First-principles data

the gas-phase dissociation Al(OMe)3⁻ → Al(OMe)2⁻ + OCH3 by ωB97M-V//ωB97X-D3(BJ) (remark: not checked against measurements; the ion is at best metastable) → dissociation energy at 0 K 3.31 eV
gas-phase dissociation AsH2(OtBu)⁺ → AsH2 + OtBu⁺ (rearranged) by ωB97M-V//ωB97X-D3(BJ) (remark: not checked against measurements; the ion is at best metastable) → dissociation energy at 0 K -0.12 eV